DFT results

Ag2GaBS4 (100) (space group I-4), 11.0 Å slab by r2SCAN meta-GGA → calculated lowest direct bandgap 1.611 eV